- In2IBr [Amm2, #38], periodic 3/3 multilayer: DFT-PBEsol mean Br–neighbor distance (5 nearest neighbors) 3.181 Å